Simulation summary

## (100) HfF₄, reaction Hf(SCH3)* + F* + CH3SH(g) → Hf(SCH3)2* + HF(g) at a top Hf atom (originally bonded to 6 F), surface area of 1.52 nm² per cell
r2SCAN+rVV10 results
remark: not checked against measurements; a state may be metastable
reaction energy of the ligand's uptake: 0.80 eV

## (100) HfF₄, reaction Hf(acac)* + F* + Hacac(g) → Hf(acac)2* + HF(g) at a top Hf atom (originally bonded to 6 F), surface area of 1.52 nm² per cell
r2SCAN+rVV10 results
remark: not checked against measurements; a state may be metastable
reaction energy of the ligand's uptake: -0.16 eV